First-principles data

Within DFT-r2SCAN, the P6₃mc phase of GaN with 1.39% of its nitrogen atoms replaced by germanium (6.1×10²⁰ cm⁻³) (periodic charge-neutral doping, pristine r2SCAN lattice constants, SOC not included) (remark: not checked against measurements) is found to have a calculated VBM-referenced mean energy of the in-gap impurity band (IB) for majority spin of 0.74 eV, a calculated in-gap impurity band minimum above the VBM (majority spin) of 0.64 eV, a calculated majority-spin in-gap impurity band maximum above the valence band edge of 0.80 eV, an occupied fraction of the impurity-derived majority-spin gap states of 100 %, a projection of the spin-up (majority) in-gap impurity band onto the Ge atom of 28 % and a degree of localisation of the majority-spin in-gap impurity band on the atoms neighbouring Ge of 23 %. Within LAK on r2SCAN geometries, crystalline SiGe (F-43m) containing 6.25 N_Si impurities per hundred Si sites (1.5×10²¹ cm⁻³) (neutral dopants arranged periodically in an ordered alloy, fixed undoped r2SCAN cell, without spin-orbit interaction) (remark: not checked against measurements) is found to have a calculated VBM-referenced mean energy of the in-gap impurity band (IB) for majority spin of 0.69 eV, a calculated in-gap impurity band minimum above the VBM (majority spin) of 0.18 eV, a calculated majority-spin in-gap impurity band maximum above the valence band edge of 0.86 eV, an occupied fraction of the impurity-derived majority-spin gap states of 68 %, a projection of the spin-up (majority) in-gap impurity band onto the N atom of 14 % and a degree of localisation of the majority-spin in-gap impurity band on the atoms neighbouring N of 40 %. Within HSE06 on r2SCAN geometries, SnO2 (P42/mnm) doped on the Sn site at an atomic ratio Nb/(Nb+Sn) of 6.25% (1.7×10²¹ cm⁻³) (periodic charge-neutral doping, pristine r2SCAN lattice constants, SOC not included) (remark: not checked against measurements) is found to have a calculated VBM-referenced mean energy of the in-gap impurity band (IB) for majority spin of 2.95 eV, a calculated in-gap impurity band minimum above the VBM (majority spin) of 2.82 eV, a calculated majority-spin in-gap impurity band maximum above the valence band edge of 3.01 eV, an occupied fraction of the impurity-derived majority-spin gap states of 100 %, a projection of the spin-up (majority) in-gap impurity band onto the Nb atom of 76 % and a degree of localisation of the majority-spin in-gap impurity band on the atoms neighbouring Nb of 5 %. Within LAK on r2SCAN geometries, 3C-SiC (F-43m) with Ga on 0.926% of the C sites (4.5×10²⁰ cm⁻³) (periodic array of neutral dopants, at the undoped r2SCAN lattice, no spin-orbit coupling) (remark: not checked against measurements) is found to have a calculated VBM-referenced mean energy of the in-gap impurity band (IB) for majority spin of 0.85 eV, a calculated in-gap impurity band minimum above the VBM (majority spin) of 0.79 eV, a calculated majority-spin in-gap impurity band maximum above the valence band edge of 0.91 eV, an occupied fraction of the impurity-derived majority-spin gap states of 100 %, a projection of the spin-up (majority) in-gap impurity band onto the Ga atom of 29 % and a degree of localisation of the majority-spin in-gap impurity band on the atoms neighbouring Ga of 24 %. S-site-doped 2H-WS2 (P63/mmc) with an atomic ratio Br/(S + Br) of 1.56% (5.7×10²⁰ cm⁻³) (bulk layered host at its undoped r2SCAN+rVV10 lattice constants, regularly spaced neutral dopants, without spin-orbit effects) was studied in TASK on r2SCAN+rVV10 geometries (remark: not checked against measurements; its carriers are neither clearly free nor bound), where its calculated VBM-referenced mean energy of the in-gap impurity band (IB) for majority spin equals 1.28 eV, its calculated in-gap impurity band minimum above the VBM (majority spin) equals 1.13 eV, its calculated majority-spin in-gap impurity band maximum above the valence band edge equals 1.40 eV, its occupied fraction of the impurity-derived majority-spin gap states equals 65 %, its projection of the spin-up (majority) in-gap impurity band onto the Br atom equals 8 % and its degree of localisation of the majority-spin in-gap impurity band on the atoms neighbouring Br equals 52 %. Te-doped Si (Fd-3m, 2.3×10²⁰ cm⁻³, 0.463 at.% substitutional Te) (periodic charge-neutral doping, pristine r2SCAN lattice constants, SOC not included) was studied in LAK on r2SCAN geometries (remark: not checked against measurements; its carriers are neither clearly free nor bound), where its calculated VBM-referenced mean energy of the in-gap impurity band (IB) for majority spin equals 1.05 eV, its calculated in-gap impurity band minimum above the VBM (majority spin) equals 0.91 eV, its calculated majority-spin in-gap impurity band maximum above the valence band edge equals 1.09 eV, its occupied fraction of the impurity-derived majority-spin gap states equals 95 %, its projection of the spin-up (majority) in-gap impurity band onto the Te atom equals 14 % and its degree of localisation of the majority-spin in-gap impurity band on the atoms neighbouring Te equals 31 %. 4H-SiC (P63mc) with Al on 1.56% of the C sites (7.6×10²⁰ cm⁻³) (periodic array of neutral dopants, site beside 4 Si (hexagonal), at the undoped r2SCAN lattice, site symmetry 3m, no spin-orbit coupling) was studied in TASK on r2SCAN geometries (remark: not checked against measurements; another form is close in energy, and other methods may prefer it), where its calculated VBM-referenced mean energy of the in-gap impurity band (IB) for majority spin equals 1.05 eV, its calculated in-gap impurity band minimum above the VBM (majority spin) equals 0.80 eV, its calculated majority-spin in-gap impurity band maximum above the valence band edge equals 1.30 eV, its occupied fraction of the impurity-derived majority-spin gap states equals 100 %, its projection of the spin-up (majority) in-gap impurity band onto the Al atom equals 20 % and its degree of localisation of the majority-spin in-gap impurity band on the atoms neighbouring Al equals 29 %. Br-substituted 2H-MoS2 (P63/mmc, 6.25% of the S sublattice, 2.3×10²¹ dopants/cm³) (bulk layered host at its undoped r2SCAN+rVV10 lattice constants, regularly spaced neutral dopants, without spin-orbit effects) was studied in LAK on r2SCAN+rVV10 geometries (remark: not checked against measurements; its carriers are neither clearly free nor bound), where its calculated VBM-referenced mean energy of the in-gap impurity band (IB) for majority spin equals 0.86 eV, its calculated in-gap impurity band minimum above the VBM (majority spin) equals 0.45 eV, its calculated majority-spin in-gap impurity band maximum above the valence band edge equals 1.36 eV, its occupied fraction of the impurity-derived majority-spin gap states equals 78 %, its projection of the spin-up (majority) in-gap impurity band onto the Br atom equals 10 % and its degree of localisation of the majority-spin in-gap impurity band on the atoms neighbouring Br equals 74 %.